Computed values

Compound	Symmetry	Theory	Remark	Mixing energy relative to CsRbClBr and CsRbClI in the P4mm structure [meV per atom]
Rb3Cs3Cl3IBr2	Cmm2	DFT-LDA	doubtful: it includes the strain energy of another functional's geometry	5.494